Computed values

Formula & Symmetry & System & Theory & Result \\
\hline
Nb$_2$LiKO$_6$ & P4mm, tetragonal & - & r2SCAN+rVV10 & ΔH$_f$ -2.78 eV/atom \\
RhCuRb$_2$Br$_6$ & R$\bar{3}$, rhombohedral & - & r2SCAN+rVV10 & volumetric mass density 5.05 g/cm^3; decomposition energy (negative if stable) 33 meV atom⁻¹; cohesion energy 3.13 eV/atom \\
KNbCl6 & I-4 & - & r2SCAN+rVV10 & volumetric mass density 2.50 g/cm^3; cohesion energy 3.73 eV/atom \\
Ni$_2$MgSi$_2$ & I4/mmm, tetragonal & - & r2SCAN meta-GGA & volumetric mass density 4.75 g/cm^3; decomposition energy (negative if stable) 51 meV atom⁻¹; cohesion energy 4.47 eV/atom; density of states at the Fermi energy 0.47 per eV per atom \\
KYCdTe3 & Cmcm & - & r2SCAN+rVV10 & magnetic moment per atom 0.00 Bohr magnetons per atom \\
Au$_6$K$_4$S$_5$ & P$\bar{6}$2c, hexagonal & - & DFT (PBEsol) & ΔH$_f$ -0.61 eV/atom \\
LaTeBr & Pmmn & - & r2SCAN+D4 & theoretical band-gap energy 2.29 eV \\
Tl$_2$Pt & I4/mcm, tetragonal & - & r2SCAN meta-GGA & ΔH$_f$ -0.12 eV/atom \\
AlB2-type LuSi$_2$ & - & - & r2SCAN meta-GGA & solar absorptance α$_s$ (flat surface) 29 %; negative of the ratio of the real to the imaginary part of the permittivity at 633 nm 0.73; optical reflectivity at a wavelength of 633 nm 71 %; daylight transmittance at a film thickness of 10 nm 17 % \\
CdY$_4$Br$_{12}$ & C2/m, monoclinic & - & r2SCAN+rVV10 & magnetic moment per atom 0.00 Bohr magnetons per atom \\
BiCdO2(IO3) & Aem2 & - & r2SCAN+D4 & volumetric mass density 6.25 g/cm^3; decomposition energy (negative if stable) 206 meV atom⁻¹; density of states at the Fermi energy 0.11 per eV per atom \\
SnInSr & P6$_3$mc, hexagonal & - & phonons alone in r2SCAN, at 300 K & electron λ$_{mfp}$ (300 K, r2SCAN) 5.3 nm \\
MnP-type IrSi & - & wavelength: 633, thickness: 10 & r2SCAN meta-GGA & plasma energy (minimum over polarisation directions) 1.85 eV; optical reflectivity at a wavelength of 633 nm 36 %; negative of the ratio of the real to the imaginary part of the permittivity at 633 nm 0.00; CIE L* 67; CIELAB a* 1; CIE b* -6 \\
SnCdTl$_2$Se$_4$ & I$\bar{4}$2m, tetragonal & - & r2SCAN meta-GGA & volume 28.9 Å3/atom \\
InNO$_2$Cl$_2$ & Imm2, orthorhombic & - & rev-vdW-DF2 & volume 19.9 Å3/atom \\
MgHSCl & Pmn2$_1$, orthorhombic & - & DFT-LDA & TDDFT absorption depth at 30.4 nm 370.4 nm; TDDFT absorption depth at 58.4 nm 16.8 nm; R(30.4 nm) from TDDFT 0.20 %; R(58.4 nm) from TDDFT 8.1 %; ratio of the absorption depth at 30.4 nm to that at 58.4 nm 22.1 \\